Computed values

- amorphous SiO2 with 4.1 OH per nm², reaction O-[C5H15N2Si]* + HfCl4 → O-HfCl3* + [C5H15N2Si]Cl at a full inhibitor layer of tris(dimethylamino)(methyl)silane (bound by SiMe(NMe2)3 + H* → SiC5H15N2* + C2H7N; 1.4 per nm²), less one molecule per cell,, 1.45 nm² cell: HSE06-D3(BJ)//r2SCAN+rVV10 (remark: not checked against measurements; one patch of a glass that a learned potential made; the slab has a lower form) ΔETS (vs. separated reactants) 0.37 eV, ΔE‡ (from the adsorbed state) 1.91 eV, reaction energy from the separated reactants to the adsorbed products -0.58 eV, reaction energy from the separated reactants to the separated products 0.45 eV
- the gas-phase dissociative electron attachment e⁻ + Co(NMe2) → Co⁻ + NMe2: PBE0-D3(BJ)//ωB97X-D3(BJ) (remark: not checked against measurements; a ground state's spin is unsure; an electronic state is unsure) thermochemical threshold Eth(0 K) 1.31 eV
- pristine (111) facet of Cu, ordered monolayer of the thiol C7H8S (R-SH → RS* + ½ H2, R = benzyl), 4.55 molecules per square nanometre, with 2 in the computational cell: rev-vdW-DF2 (remark: this kind of calculation missed its lab check; without the metal adatoms that real thiolates bind; such changes were mostly too negative) ΔWF upon coating -1.16 eV
- gaseous AlH2(NMe2), name: (dimethylamido)dihydridoaluminium: ωB97M-V//ωB97X-D3(BJ) (remark: not checked against measurements) IP_ad 8.11 eV
- ZB GaAs, carbon at the arsenic position adjacent to hydrogen in an interstitial position, charge 0, atom: Ga with 1 C at 2.04 Å and 3 As at 2.47 to 2.52 Å, 2.0 Å from the defect: PBEsol ΔSCF on r2SCAN geometries (remark: such values missed their lab check, which had only other elements; one k-point can split like atoms by about 0.3 eV) Ga 2p core-electron binding energy shift (ΔCEBE) relative to the pristine lattice -0.13 eV
- gas-phase dissociative ionization e⁻ + MeNHNH2 → CH3NHNH + H⁺ + 2 e⁻, parent molecule: methylhydrazine: r2SCAN-D4//ωB97X-D3(BJ) thermochemical threshold Eth(0 K) 16.79 eV
- amorphous Si3N4 with 4.3 NH2 and 4.3 NH per nm², reaction [C5H7O2]* + Mo(MeCp)(CO)2(NO) → [C5H7O2]Mo(MeCp)(CO)(NO)* + CO (Mo(MeCp)(CO)2(NO) = dicarbonyl(methylcyclopentadienyl)(nitrosyl)molybdenum) at a full inhibitor layer of acetylacetone (enol) (bound by Hacac + NH2* → C5H7O2* + NH3; 3.4 per nm²), less one molecule per cell,, 1.16 nm² cell, gas at 10 Pa: transition-state theory on r2SCAN+rVV10 (remark: not checked against measurements; an unconfirmed saddle; its edge-sharing tetrahedra may be unusually reactive; one patch of a glass that a learned potential made; the slab has a lower form; with estimated vibrations) Ea(from adsorbed state, 250 °C) in the Arrhenius rate law 1.65 eV, log₁₀ of the Arrhenius prefactor for the surface reaction starting from the adsorbed state, in s⁻¹, at 250 °C 13.1, decadic logarithm of the rate coefficient in s⁻¹ for reaction out of the adsorbed state at 250 °C -2.8, log kb (base 10, backward reaction, s⁻¹) at 250 °C 5.3, base-10 logarithm of the reactive sticking coefficient, 250 °C -13.8
- SiO2 on Si(110), Si atom (bonded to 4 Si at 2.34 to 2.35 Å; 2.6 Å from the defect's centre; 6.5 Å into the Si from the interface) at interstitial H (charge -1; 8.2 Å into the Si from the interface) in a stack: r2SCAN ΔSCF on HSE06 geometries (remark: atoms' shifts narrowly missed their lab check; one small model of the interface; the frozen core made Si's shifts 12% too large in test molecules) Si 2p binding energy minus its mean over interior atoms of the silicon without the defect -0.51 eV
- 4H-SiC, silver at the silicon position, Wyckoff 2b site, 4-fold coordinated by C, mean neighbour distance 1.89 Å: r2SCAN with HSE06 band edges (remark: a further charge may be stable) most positive thermodynamically stable charge state 1 e, lowest stable charge state q -3 e
- shorted metal-ferroelectric-metal structure of Pca2_1 Hf0.5Zr0.5O2(001) with W(110) as top and bottom electrodes, 8 cation planes thick, ordered alloy, bcc W strained to fit the film, abrupt single-domain model, polarization counted from cubic fluorite, with W in place of all the outermost cations and 1 O added for each outermost cation at its top interface, polarized toward the top interface: r2SCAN+rVV10 (remark: not checked against measurements) out-of-plane electric field in the film (negative when opposite to the polarization) -0.9 MV/cm
- aqueous cleavage of the Si-O bond of Si(OH)2-O in the ring Si(OH)2O(SiH2O)4 (a cluster model of SiO2) by HF with H3O⁺, associative mechanism, not the lowest pathway located, 3 additional explicit waters, preformed etchant complex at 1 mol/L: LC-ωPBE-D3(BJ)/SMD//B3LYP-D4 (remark: this method missed its lab check) maximum Gibbs energy rise from the reactants or any minimum to a later transition state at 25 °C 67.3 kJ/mol
- Hf-substituted GaN in the rocksalt structure (cation-site occupancy: 18.8% Hf, 6.25% compensating vacancies), no applied stress, one SQS realization with cell contents Ga36Hf9N48: DFT (PBEsol) (remark: not checked against measurements) cell length a 4.314 Å
- Mo (Im-3m, cubic), one oxygen atom captured by a single vacancy, O coordination: 5 Mo, incl. E_f(vacancy), O source: H2O, H2 released: PBEsol on rescaled r2SCAN geometries (remark: not checked against measurements) solution energy E_sol excluding zero-point energy 2.64 eV, dissolution energy with r2SCAN zero-point correction 2.42 eV
- amorphous In-Ga oxide (In:Ga = 3:1), O atom (bonded to 4 In; to 3 In without the defect; 2.69 Å from the defect) at interstitial H (charge -1; as H on metal; nearest metals In at 1.8 Å, In at 2.1 Å, In at 3.1 Å, In at 3.5 Å and In at 3.7 Å): r2SCAN meta-GGA (remark: such values missed their lab check; a learned potential made the glass; usually not the lowest form at this charge) electric quadrupole coupling constant C_Q of the O-17 nucleus 2.58 MHz, quadrupolar asymmetry 0.18
- a-InGaZnO (In:Ga:Zn = 1:2:1), O atom (bonded to 2 In, 1 Ga and 1 Zn at 1.89 to 2.64 Å), melt-quench model no. 4, without defects: LAK on r2SCAN geometries (remark: such values missed their lab check; a learned potential made the glass) electric quadrupole coupling constant C_Q of the O-17 nucleus 4.78 MHz
- O vacancy with 2 added Cl atoms near the amorphous SiO2/amorphous InGaZnO4 interface, in the amorphous InGaZnO4, 0.8 Å away from interface 1: HSE06 hybrid DFT (remark: one site in one model; a metastable level; includes a wider rearrangement of the stack; its depth differs with its charge; this method missed its lab check) defect level (+2/+1) above EV of a-InGaZnO4 1.22 eV
- pristine m-WO3(001), ordered monolayer of the carboxylic acid C9H18O2 (R-COOH → RCOO* + H*, R = octyl, H* on a surface anion), 1.84 molecules per square nanometre, with 1 in the computational cell: rev-vdW-DF2 (remark: this kind of calculation missed its lab check; such tilts were far too large; protons moved, so the layer isn't quite the equation's product) angle between the chain axis and the surface normal 72 °
- Ga2O3 (C2/m, monoclinic), monoclinic β-gallia structure with a > c > b and β = 104°, tensile loading in the [100] direction, all other stresses zero: RPBE tensile Cauchy stress σ at a strain of 10% 5.47 GPa
- amorphous In-Zn mixed oxide with a molar In-to-Zn ratio of 1:3, Zn atom (bonded to 4 O at 1.93 to 2.08 Å), melt-quench model no. 3, without defects: HSE06 on r2SCAN geometries (remark: such values missed their lab check; a learned potential made the glass) QCC C_Q for Zn-67 18.2 MHz
- the gas-phase dissociative ionization e⁻ + GeMe3(OPh) → GeMe2(OPh) + CH3⁺ + 2 e⁻: ωB97M-V//ωB97X-D3(BJ) (remark: not checked against measurements) thermochemical threshold Eth(0 K) 13.15 eV
- borosilicate glass with four B to 15 Si (modelled as Si30B8O72), reaction B-O + NH3 → B-NH2 + H-O of one molecule with one B-O bond, at one 1.36 Å bond picked as typical, with the attacked B bonded to 3 O, and the leaving O to 1 B and 1 Si at an angle of 125° to the bond, with the molecule beside it, before it reacts: r2SCAN+rVV10 (remark: the glass is a bond-switching model) d(B–O) between the attacked and leaving atoms 1.43 Å, B(attacked)–N(molecule) distance 1.68 Å, internuclear distance r from the transferred H to the N of the attacking molecule 1.02 Å, internuclear distance r from the migrating H to the leaving-group O 2.71 Å
- monoclinic HfO2(-111) hydroxylated to 2.3 bridged and 2.3 terminal OH groups/nm², C atom (bonded to 2 O and C) of intact adsorbed tBuCOOH, coverage = 0.76/nm2: r2SCAN ΔSCF on r2SCAN+rVV10 geometries (remark: not checked against measurements; at best metastable, as a reacted form is lower; less sure, as electrons probably drifted into a level that the hole pulls down) core-level C 1s binding-energy shift (relative to C bonded to 2 O and C in gaseous tBuCOOH) -0.70 eV, final-state (screening) part of the C 1s shift (relative to C bonded to 2 O and C in gaseous tBuCOOH) -1.57 eV
- gaseous Ga(vinyl)3⁺, doublet, cation of: trivinylgallium: ωB97X-D3(BJ) shortest Ga–C bond length (central atom to ligand) 1.907 Å, longest Ga–C distance from the central atom to a ligand 2.181 Å, smallest C–Ga–C bond angle 104 °, largest C–Ga–C bond angle 148 °
- gas-phase dissociation GeEtCl → GeCl + C2H5: ωB97M-V//ωB97X-D3(BJ) (remark: not checked against measurements) bond dissociation energy D_0 2.53 eV
- the gas-phase dissociative ionization e⁻ + MoO2Br → MoOBr + O⁺ + 2 e⁻: ωB97M-V//ωB97X-D3(BJ) (remark: not checked against measurements) thermochemical threshold Eth(0 K) 19.83 eV
- clean NiAl(110) surface, O atom (bonded to C and Ti, and to Al of the surface; one of 3 alike) of intact adsorbed Ti(OMe)4, coverage = 1.08/nm2: r2SCAN+rVV10 d_O-C 1.43 Å, d_O-Ti 2.02 Å, interatomic distance of the O-Al bond (adsorbate to substrate) 1.88 Å, vertical distance above the highest heavy atom of the adsorbate-free surface 2.0 Å
- low-density amorphous InGaZnO4 (5.24 g/cm³), O atom (bonded to 1 In, 1 Ga and 1 Zn; 3.22 Å from the defect) at an O vacancy (charge +2; the missing O was bonded to 2 Ga and 1 Zn; nearest metals Ga at 2.3 Å, Ga at 2.8 Å, Zn at 3.4 Å and In at 4.0 Å): r2SCAN meta-GGA (remark: such values missed their lab check; a learned potential made the glass) electric quadrupole coupling constant C_Q of the O-17 nucleus 4.59 MHz, quadrupolar asymmetry 0.78
- uncharged aqueous species [MoO2(O2)(H2O)2], roughly trigonal prismatic, singlet, ligand bound by 2 O; ligand, in any protonation state: peroxide: ωB97M-V/SMD//B3LYP-D4 with no outer waters highest occupied molecular orbital (HOMO) energy -9.849 eV, E_LUMO (possibly a diffuse state) 0.186 eV, continuum-model energy of solvation -141.4 kJ/mol, dipole moment 4.83 D
- gaseous (SiH3)2O, name: disiloxane: ωB97M-V without VV10//ωB97X-D3(BJ) (remark: not checked against measurements) average static electronic dipole polarizability 8.41 Å3
- reaction Me-amd* → CH3NC(CH3)NCH2* + H* on Al/Ir-terminated IrAl(110), Me-amd: N,N'-dimethylacetamidinate: rev-vdW-DF2 (remark: not checked against measurements) energy of reaction with all species adsorbed separately -0.42 eV
- amorphous In-Ga-Zn oxide (In:Ga:Zn = 2:1:3), Ga atom (bonded to 5 O; to 4 O without the defect; 3.16 Å from the defect) at an O vacancy holding one H (charge -1; as H on metal; the missing O was bonded to 1 In and 2 Zn; nearest metals Zn at 1.9 Å, Zn at 2.2 Å, In at 2.4 Å, In at 2.8 Å and Zn at 3.1 Å): HSE06 on r2SCAN geometries (remark: such values missed their lab check; a learned potential made the glass; it may ionize in a larger cell; metals trap two of the electrons, and in HSE06 such forms are almost never as stable as charge +1) NQCC C_Q for Ga-71 13.1 MHz
- clean h-La2O3(0001) surface, surface O atom (bonded to 3 La, and to Mo of the adsorbate; 0.1 Å below the adsorbate-free surface's top heavy atom) beside the adsorbed product of the step MoO2Cl2 → MoO2Cl* + Cl*, coverage = 0.83/nm2: r2SCAN on r2SCAN+rVV10 geometries (remark: the product may have lower forms) Bader charge on O in the ground state -1.33 e